Calculated properties

Q: What does GGA-PBEsol give for Ga₄AlP₄As (space group Imm2) (ε_biax = +0.8% in the (010) plane)?
A: The volume per atom is 20.9 Å³ per atom.

Task: estimate the GGA-PBEsol result for CsCl-type RhAl.
Answer: computed energy band gap 0.00 eV

Q: What does r²SCAN give for BaBeSnO4 (space group Cm)?
A: The formation energy is -2.46 eV atom⁻¹.

Task: estimate the HISS result for SrPb₄Se₂S₃ (space group Immm).
Answer: computed Eg (direct) 1.585 eV

Task: estimate the GGA-PBEsol result for RhIn2 (space group Fm-3m).
Answer: lowest optical phonon frequency at Γ (imaginary shown as negative) 144.2 cm⁻¹, λep 0.332 and average distance an electron travels between collisions at 300 K 12.65 nm

Task: estimate the GGA-PBEsol result for Cs2SrHgCl6 (space group Fm-3m).
Answer: conduction-band effective mass 0.41 m_0

Task: estimate the PET-OMAD-S (machine-learned potential) result for φ-AgIn₂ (ε_biax = -1.5% in the (110) plane).
Answer: elastic strain energy 2.514 meV atom⁻¹ and average in-plane stress (tensile positive) -1.300 GPa

Task: estimate the LDA result for MgZnTe₂ (space group P4̄m2) (under uniaxial strain of +2.4% in the [001] direction, other dimensions fixed).
Answer: elastic strain energy 3.346 meV atom⁻¹ and axial stress under uniaxial loading (tensile positive) 1.487 GPa